Calculated properties

At the r²SCAN level, tetragonal Ru₅MnSc₂B₂ (space group P4/mbm) shows a formation energy of -0.5 eV per atom.
At the r²SCAN level, Ca2Pd3P (space group R-3m) shows a formation energy of -0.8 eV per atom.
At the r²SCAN level, rhombohedral Al₆Ga₁₂Cu (space group R3̄) shows a formation energy of 0.1 eV per atom.
According to r2SCAN+rVV10, rhombohedral UCe₃Tl₃S₈ (space group R3̄m) has a formation energy of -1.7 eV per atom.